Calculated properties

Task: estimate the DFT (r2SCAN) result for W substituting for Ni at the (011) twin boundary in MnP-type NiSi (1.51 solute atoms per nm²) (remark: not checked against measurements).
Answer: energy of segregation from the same kind of site in bulk NiSi to the most stable site (negative if bound) -0.16 eV